Task: estimate the r2SCAN meta-GGA result for Hf$_{2}$BAs (Cmcm).
Answer: electronic density of states near the Fermi level (within about 0.2 eV) 0.323 states/eV per atom

Q: What does DFT (PBEsol) give for the W-Ta compound W$_{3}$Ta$_{7}$ (C2/m)?
A: The electronic density of states near the Fermi level (within about 0.2 eV) is 0.969 states/eV per atom.

Q: What does DFT (PBEsol) give for LuHgSn2 (P4/nmm) (on the lattice of LuGaSn2) (remark: doubtful)?
A: The electronic density of states near the Fermi level (within about 0.2 eV) is 0.386 states/eV per atom.

Task: estimate the r2SCAN meta-GGA result for the Sr-Y-Ag compound SrY$_{4}$Ag$_{5}$ (P4/mmm) (remark: doubtful).
Answer: electronic density of states near the Fermi level (within about 0.2 eV) 0.648 states/eV per atom

Q: What does r²SCAN+SOC give for the scandium yttrium sulfide Sc$_{2}$YS (R$\bar{3}$m)?
A: The electronic density of states near the Fermi level (within about 0.2 eV) is 1.199 states/eV per atom.

Q: What does DFT (PBEsol) give for the Y-Cu-Ga compound Y$_{5}$Cu$_{4}$Ga (P4/mmm) (at 2 GPa)?
A: The electronic density of states near the Fermi level (within about 0.2 eV) is 0.595 states/eV per atom.

Q: What does rSCAN give for hexagonal MnFeGe?
A: The electronic density of states near the Fermi level (within about 0.2 eV) is 0.946 states/eV per atom, the spin polarization around the Fermi energy is -64.17 % and the largest on-site spin moment is 3.560 μB.

Task: estimate the HSE06 hybrid DFT result for D019 Ni$_{3}$Sn.
Answer: electronic density of states near the Fermi level (within about 0.2 eV) 0.336 states/eV per atom

Q: What does DFT-LDA give for ZrTeS$_{2}$ (Pm) (+1% biaxial strain in the (001) plane)?
A: The electronic density of states near the Fermi level (within about 0.2 eV) is 0.066 states/eV per atom.

Q: What does AM05 give for the nickel gallium lead oxide NiGaPb$_{2}$O$_{6}$ (R3)?
A: The electronic density of states near the Fermi level (within about 0.2 eV) is 0.328 states/eV per atom, the spin polarization around the Fermi energy is 6.29 % and the largest on-site spin moment is 1.511 μB.

Task: estimate the DFT-LDA result for the Y-Cu-Sn compound YCu$_{2}$Sn$_{2}$ (P4/nmm) (+2% biaxial strain in the (001) plane) (remark: doubtful).
Answer: electronic density of states near the Fermi level (within about 0.2 eV) 0.331 states/eV per atom

Q: What does HSE06 hybrid DFT give for tetragonal YC2 (I4/mmm)?
A: The electronic density of states near the Fermi level (within about 0.2 eV) is 0.217 states/eV per atom and the ⟨v$_{F}$⟩ is 10.67 10⁵ m/s.

Q: What does DFT (PBEsol) give for the Ti-Au compound Ti$_{3}$Au$_{5}$ (P4/mmm)?
A: The electronic density of states near the Fermi level (within about 0.2 eV) is 0.926 states/eV per atom, the largest on-site spin moment is 0.001 μB and the spin polarization around the Fermi energy is 11.15 %.

Task: estimate the r2SCAN meta-GGA result for Nb4ReMo (Cmmm).
Answer: electronic density of states near the Fermi level (within about 0.2 eV) 0.566 states/eV per atom

Q: What does r2SCAN meta-GGA give for Hf3Ge2 (P4/mbm)?
A: The electronic density of states near the Fermi level (within about 0.2 eV) is 0.611 states/eV per atom.

Task: estimate the DFT (PBEsol) result for the Ta-Ti-Cr-Pt compound Ta$_{3}$TiCr$_{2}$Pt$_{2}$ (I4mm) (on the lattice of Ta3TiMo2Pt2).
Answer: electronic density of states near the Fermi level (within about 0.2 eV) 0.860 states/eV per atom

Q: What does optB88-vdW give for V3Mo4 (I4/mmm) (+1.5% biaxial strain in the (110) plane)?
A: The electronic density of states near the Fermi level (within about 0.2 eV) is 0.645 states/eV per atom.

Q: What does MS0 give for the gadolinium nickel antimonide GdNiSb$_{2}$ (P4/nmm)?
A: The electronic density of states near the Fermi level (within about 0.2 eV) is 0.554 states/eV per atom, the spin polarization around the Fermi energy is -13.12 % and the largest on-site spin moment is 6.899 μB.

Q: What does DFT (PBEsol) give for the calcium rhodium germanide CaRh$_{3}$Ge$_{2}$ (P6/mmm) (remark: doubtful)?
A: The electronic density of states near the Fermi level (within about 0.2 eV) is 0.325 states/eV per atom.

Task: estimate the DFT (PBEsol) result for the Ti-W-Al compound Ti$_{2}$WAl$_{3}$ (Cmmm).
Answer: electronic density of states near the Fermi level (within about 0.2 eV) 0.658 states/eV per atom

Q: What does r²SCAN+SOC give for the Ru-Au-Ga compound Ru$_{4}$AuGa$_{5}$ (P4/mmm)?
A: The electronic density of states near the Fermi level (within about 0.2 eV) is 0.521 states/eV per atom.

Task: estimate the HSE06 hybrid DFT result for PdCo$_{3}$SiGe$_{3}$ (Cm).
Answer: electronic density of states near the Fermi level (within about 0.2 eV) 0.254 states/eV per atom

Task: estimate the rMS-RPBEl result for CoNi$_{3}$GeSi$_{3}$ (R3).
Answer: electronic density of states near the Fermi level (within about 0.2 eV) 0.332 states/eV per atom

Task: estimate the r2SCAN meta-GGA result for Mn3CoNi4 (P4/mmm).
Answer: electronic density of states near the Fermi level (within about 0.2 eV) 0.503 states/eV per atom, spin polarization around the Fermi energy -44.17 % and largest on-site spin moment 3.545 μB

Task: estimate the rev-vdW-DF2 result for Hf$_{2}$TaS$_{2}$Se$_{4}$ (Cm).
Answer: electronic density of states near the Fermi level (within about 0.2 eV) 0.312 states/eV per atom

Task: estimate the r²SCAN+rVV10 result for the vanadium nitride V$_{4}$N (Pm$\bar{3}$m) (+1% biaxial strain in the (110) plane).
Answer: electronic density of states near the Fermi level (within about 0.2 eV) 1.047 states/eV per atom, strain energy -1.991 meV/atom and average in-plane stress (tensile positive) -2.091 GPa

Q: What does r2SCAN meta-GGA give for the gold tin indium antimonide AuSn$_{4}$InSb$_{4}$ (P2) (at 4.5 GPa) (remark: doubtful: the cell's symmetry or starting geometry may have kept it from a lower structure)?
A: The electronic density of states near the Fermi level (within about 0.2 eV) is 0.458 states/eV per atom.

Task: estimate the r²SCAN+SOC result for HfTiZr4Si4 (P4/m) (+1% biaxial strain in the (001) plane).
Answer: electronic density of states near the Fermi level (within about 0.2 eV) 0.825 states/eV per atom, strain energy 3.002 meV/atom and average in-plane stress (tensile positive) 2.635 GPa

Task: estimate the rev-vdW-DF2 result for AlB4N2P3 (R3m).
Answer: electronic density of states near the Fermi level (within about 0.2 eV) 0.133 states/eV per atom

Task: estimate the HSE06 hybrid DFT result for IrNiP (P4/nmm).
Answer: electronic density of states near the Fermi level (within about 0.2 eV) 0.057 states/eV per atom

Q: What does DFT (PBEsol) give for ordered W$_{0.5}$Mo$_{0.5}$N (P$\bar{6}$m2) (on the lattice of NbMoN2)?
A: The electronic density of states near the Fermi level (within about 0.2 eV) is 0.529 states/eV per atom, the ⟨v$_{F}$⟩ is 6.133 10⁵ m/s, the G$_{VRH}$ is 153.6 GPa, the Hill-averaged Young's modulus is 400.9 GPa, the second-order elastic constant C$_{44}$ is 100.7 GPa and the Poisson's ratio (Hill) is 0.305.

Task: estimate the DFT (PBEsol) result for the iron arsenide FeAs (P6$_{3}$/mmc) (remark: not the ground state).
Answer: electronic density of states near the Fermi level (within about 0.2 eV) 0.892 states/eV per atom, ⟨v$_{F}$⟩ 3.329 10⁵ m/s, spin polarization around the Fermi energy -33.34 % and largest on-site spin moment 0.892 μB
Experiment gives FeAs (MnP type, Pnma) an ordered moment of 0.5 μB (for Fe, double-helical magnetic order).